DFT results

When Mo2C (I4_1/amd, no. 141) is calculated with r2SCAN, the D_calc is 9.17 g/cm3, the atomization energy per atom is 6.35 eV per atom and the DOS at the Fermi level is 0.424 per eV per atom. In experiments on Mo2C (phase not stated), the density is 9.2 g/cm³ (X-ray (theoretical) density). In experiments on Mo2C (β, hexagonal, P63/mmc), the cohesive energy is 7.18 eV per atom (atomization energy from thermochemical data at 298 K). We ran r2SCAN on Zn3Pd2Co2 (I4/mmm, no. 139) and found that its D_calc is 9.60 g/cm3, its decomposition energy ΔEd (compound minus competing phases) is 36 meV atom⁻¹, its atomization energy per atom is 3.48 eV per atom and its DOS at the Fermi level is 0.40 per eV per atom. When SrZrO3 (P63/mmc) is calculated with r2SCAN, the D_calc is 4.80 g/cm3, the decomposition energy ΔEd (compound minus competing phases) is 284 meV atom⁻¹ and the atomization energy per atom is 6.51 eV per atom. Experiment gives SrZrO3 (Pnma) a density of 5.45 g/cm³. We ran r2SCAN+rVV10 on RuNi3Sb3 (P2_1, no. 4) and found that its D_calc is 9.42 g/cm3, its decomposition energy ΔEd (compound minus competing phases) is 54 meV atom⁻¹, its atomization energy per atom is 4.44 eV per atom and its DOS at the Fermi level is 0.49 per eV per atom. We ran r2SCAN+rVV10 on Sn2PO4F (P2_1/c, no. 14) and found that its D_calc is 4.61 g/cm3, its decomposition energy ΔEd (compound minus competing phases) is 23 meV atom⁻¹ and its atomization energy per atom is 4.93 eV per atom. We ran r2SCAN+rVV10 on LaHfSbO6 (P21/m) and found that its D_calc is 7.39 g/cm3 and its atomization energy per atom is 6.45 eV per atom. When CdPt4Th5 (P4/mbm, no. 127) is calculated with r2SCAN, the D_calc is 13.63 g/cm3, the decomposition energy ΔEd (compound minus competing phases) is 79 meV atom⁻¹, the atomization energy per atom is 6.35 eV per atom and the DOS at the Fermi level is 0.91 per eV per atom. When NiTiTe4 (P21/m) is calculated with r2SCAN+rVV10, the D_calc is 6.61 g/cm3, the decomposition energy ΔEd (compound minus competing phases) is 50 meV atom⁻¹, the atomization energy per atom is 3.79 eV per atom and the DOS at the Fermi level is 0.51 per eV per atom.